Computed values

[HSE06 hybrid DFT] La₅Co₂Sn in Fmmm, Fe on the Co site, on 1 of 8 sublattice sites (remark: doubtful: it includes the strain energy of another functional's geometry): energy of substitution = 1.40 eV
[SOGGA] 2H-barium nickel trioxide, Mo on the Ni site, on 1 of 6 sublattice sites: energy of substitution = -3.96 eV
[SCAN+rVV10] ordered Ga₁.₂₅Al₀.₇₅NP in R3m, C on the N site (site 2 of 4), on 1 of 12 sublattice sites (remark: doubtful: it includes the strain energy of another functional's geometry): energy of substitution = 2.55 eV
[BEEF-vdW] SrMg9Ag2 in P6/mmm, Cu substituting for Ag, 1 in 12 (remark: doubtful: it includes the strain energy of another functional's geometry): energy of substitution = 0.23 eV
[r2SCAN meta-GGA] K₂NaInBr₄ in P2/m, Pb on the In site, on 1 of 4 sublattice sites: energy of substitution = 1.06 eV
[PET-OMat-S (machine-learned potential)] tetragonal strontium disilicide, Ba on the Sr site, on 1 of 10 sublattice sites: energy of substitution = 0.19 eV
[HSE06 hybrid DFT] B2 PdCu in Pm3̄m, Cd on the Cu site, on 1 of 16 sublattice sites: energy of substitution = -0.83 eV
[PET-OMAD-S (machine-learned potential)] ordered CdS₀.₆Se₀.₄ in Immm, Bi on the S site (site 1 of 2), on 1 of 9 sublattice sites (remark: doubtful): energy of substitution = 2.37 eV
[vdW-DF-C09] ZrTi₂Al₅ in I4/mmm, Sn on the Al site (next to 8 Al and 4 Zr), on 1 of 25 sublattice sites (remark: doubtful: it includes the strain energy of another functional's geometry): energy of substitution = 0.58 eV
[r2SCAN+rVV10] Sc₆Ge₂PS₃ in P1̄, O on the S site (site 1 of 2), on 1 of 9 sublattice sites: energy of substitution = -0.35 eV
[DFT (PBEsol)] pyrite-type iridium dioxide, P on the O site, on 1 of 16 sublattice sites: energy of substitution = 1.78 eV
[SevenNet-l3i5 (machine-learned potential)] thallium trichlorostannate in R3̄, Ga on the Sn site, on 1 of 6 sublattice sites (remark: doubtful: it includes the strain energy of another functional's geometry): energy of substitution = 0.33 eV
[SevenNet-l3i5 (machine-learned potential)] 211 MAX phase chromium aluminium carbide, Pd on the Cr site, on 1 of 16 sublattice sites: energy of substitution = 0.91 eV
[MACE-MPA-0 (machine-learned potential)] Co₄NiCu in R3, Al on the Co site (next to 6 Co, 3 Cu and 3 Ni), on 1 of 16 sublattice sites: energy of substitution = -1.10 eV
[PET-OMat-S (machine-learned potential)] alpha-silver gallate, Al on the Ga site, on 1 of 13 sublattice sites: energy of substitution = -2.88 eV
[r2SCAN+SOC] ordered Ge₁.₇₅Si₁.₂₅C in P1, P on the C site (site 1 of 4), on 1 of 8 sublattice sites (remark: doubtful: it includes the strain energy of another functional's geometry): energy of substitution = -1.21 eV
[HSE06 hybrid DFT] Ba₂SrCl₆ in P6̄2m, S on the Cl site (12-fold site), on 1 of 36 sublattice sites: energy of substitution = 3.26 eV
[N12] Ba₂NiP in R3m, La on the Ba site (site 2 of 2), on 1 of 14 sublattice sites (remark: doubtful: it includes the strain energy of another functional's geometry): energy of substitution = -0.59 eV
[DFT (PBEsol)] Zr₅Si₃N in P6₃/mcm, Sb on the Si site, on 1 of 12 sublattice sites: energy of substitution = 0.46 eV
[DFT (PBEsol)] Hf2PtAl2 in P4/mbm, Zn substituting for Al, 1 in 16: energy of substitution = 0.64 eV
[vdW-DF3-opt1] TiCu3Al2 in P63/mmc, In substituting for Al, 1 in 12 (remark: doubtful: it includes the strain energy of another functional's geometry): energy of substitution = 0.87 eV
[r2SCAN meta-GGA] BaCoSi2 in Pmmn, Ca substituting for Ba, 1 in 8: energy of substitution = 0.22 eV
[r2SCAN-L] SrAg₂SnS₃Se in P1, Bi on the Sn site, on 1 of 4 sublattice sites (remark: doubtful: it includes the strain energy of another functional's geometry): energy of substitution = 1.29 eV
[PBEsol+D3(BJ)] vacancy-ordered double perovskite rubidium hexachlorostannate(IV), K on the Rb site, on 1 of 8 sublattice sites (remark: doubtful: it includes the strain energy of another functional's geometry): energy of substitution = 0.25 eV